{"formula": "WGeSi", "sg": "No. 107", "xc": "LDA (VWN)", "density of states N(E) averaged over approximately EF ± 0.2 eV [states/eV per atom]": 0.170}
{"formula": "AuGaOS", "sg": "No. 156", "case": "lattice fixed to that of AgGaOS", "xc": "PW91", "density of states N(E) averaged over approximately EF ± 0.2 eV [states/eV per atom]": 0.481}
{"formula": "A15 Mo3Pt", "xc": "WC", "remark": "doubtful: the average over energy may be far from the value at the Fermi level itself, and can even change the other way", "density of states N(E) averaged over approximately EF ± 0.2 eV [states/eV per atom]": 1.065}
{"formula": "CoPdSbAs", "sg": "No. 25", "xc": "revTPSS", "density of states N(E) averaged over approximately EF ± 0.2 eV [states/eV per atom]": 0.592}
{"formula": "Ag2In2Bi", "sg": "No. 8", "xc": "AM05", "remark": "doubtful: the k-mesh, or the interpolation on it, may be too coarse", "density of states N(E) averaged over approximately EF ± 0.2 eV [states/eV per atom]": 0.382}
{"formula": "HfZrN2", "sg": "No. 123", "case": "under biaxial strain of +1.6% in the (001) plane", "xc": "optB88-vdW", "density of states N(E) averaged over approximately EF ± 0.2 eV [states/eV per atom]": 0.320, "mean magnitude of the group velocity on the Fermi surface [10⁵ m/s]": 9.816}
{"formula": "HfZrTi2Si4", "sg": "No. 6", "xc": "DFT-PBE", "density of states N(E) averaged over approximately EF ± 0.2 eV [states/eV per atom]": 0.290}
{"formula": "HfNbN2", "sg": "No. 123", "xc": "LAK", "density of states N(E) averaged over approximately EF ± 0.2 eV [states/eV per atom]": 0.416, "mean magnitude of the group velocity on the Fermi surface [10⁵ m/s]": 8.701}
{"formula": "gamma′-Cu3Al", "case": "under biaxial strain of -0.5% in the (010) plane", "xc": "DFT-PBEsol", "density of states N(E) averaged over approximately EF ± 0.2 eV [states/eV per atom]": 0.329}
{"formula": "Be3NBi", "sg": "Pmmm", "xc": "revPBE+D3(BJ)", "density of states N(E) averaged over approximately EF ± 0.2 eV [states/eV per atom]": 0.282}
{"formula": "VW2CN2", "sg": "No. 38", "xc": "DFT-PBE", "density of states N(E) averaged over approximately EF ± 0.2 eV [states/eV per atom]": 0.343}
{"formula": "Ga4Sb3Bi", "sg": "No. 25", "xc": "DFT (LDA)", "remark": "doubtful", "density of states N(E) averaged over approximately EF ± 0.2 eV [states/eV per atom]": 0.015}
{"formula": "Pd2Ni2GeSi3", "sg": "No. 6", "case": "under biaxial strain of -3.6% in the (010) plane", "xc": "DFT-PBEsol", "density of states N(E) averaged over approximately EF ± 0.2 eV [states/eV per atom]": 0.267}
{"formula": "TaMo7", "sg": "No. 12", "xc": "DFT-PBE", "density of states N(E) averaged over approximately EF ± 0.2 eV [states/eV per atom]": 0.546}
{"formula": "CdAl5", "sg": "No. 10", "xc": "DFT-PBE", "remark": "doubtful: the k-mesh, or the interpolation on it, may be too coarse", "density of states N(E) averaged over approximately EF ± 0.2 eV [states/eV per atom]": 0.387}
{"formula": "RuIrGeSi", "sg": "No. 31", "xc": "DFT-PBEsol", "density of states N(E) averaged over approximately EF ± 0.2 eV [states/eV per atom]": 0.319}
{"formula": "dyscrasite (Ag3Sb)", "sg": "No. 25", "xc": "DFT (LDA)", "density of states N(E) averaged over approximately EF ± 0.2 eV [states/eV per atom]": 0.265, "mean magnitude of the group velocity on the Fermi surface [10⁵ m/s]": 9.514}
{"formula": "Nb2Ti3N5", "sg": "No. 139", "case": "uniaxial [100] strain of +2%", "xc": "DFT-r2SCAN", "density of states N(E) averaged over approximately EF ± 0.2 eV [states/eV per atom]": 0.449, "elastic strain energy [meV atom⁻¹]": 5.053, "uniaxial tensile stress (negative in compression) [GPa]": 8.046}
{"formula": "Pt2Al", "sg": "No. 194", "xc": "vdW-DF", "density of states N(E) averaged over approximately EF ± 0.2 eV [states/eV per atom]": 0.298}
{"formula": "YTaCu2Si4", "sg": "No. 99", "case": "under biaxial strain of +2.4% in the (110) plane", "xc": "DFT-PBE", "density of states N(E) averaged over approximately EF ± 0.2 eV [states/eV per atom]": 0.278, "elastic strain energy [meV atom⁻¹]": 13.71, "direction-averaged in-plane stress σip (positive for tension) [GPa]": 5.447}
{"formula": "TaMoS3Se", "sg": "No. 156", "xc": "optB88-vdW", "density of states N(E) averaged over approximately EF ± 0.2 eV [states/eV per atom]": 0.441}
{"formula": "TiSSe", "sg": "No. 156", "xc": "PBE+D3(BJ)", "density of states N(E) averaged over approximately EF ± 0.2 eV [states/eV per atom]": 0.252, "mean magnitude of the group velocity on the Fermi surface [10⁵ m/s]": 3.668}
{"formula": "MoVSSe3", "sg": "P3m1", "case": "+2% biaxial strain in the (0001) plane", "xc": "PBE+D3(BJ)", "density of states N(E) averaged over approximately EF ± 0.2 eV [states/eV per atom]": 0.322, "spin polarization near the Fermi level [%]": -54.66, "maximum site-projected spin moment [Bohr magnetons]": 0.757, "elastic strain energy [meV atom⁻¹]": 9.400, "direction-averaged in-plane stress σip (positive for tension) [GPa]": 3.905}
{"formula": "SrFe2ZrO6", "sg": "P4/mmm", "case": "at 12 GPa", "xc": "AM05", "density of states N(E) averaged over approximately EF ± 0.2 eV [states/eV per atom]": 0.491, "spin polarization near the Fermi level [%]": -50.49, "maximum site-projected spin moment [Bohr magnetons]": 1.621}